Calculated properties

formula, symmetry, method, remark, ΔH_mix relative to BaTiO3 (Amm2) and SrTiO3 (Amm2) [meV per atom]
BaSrTi2O6, Imm2, B3LYP, doubtful: it includes the strain energy of another functional's geometry, 11.82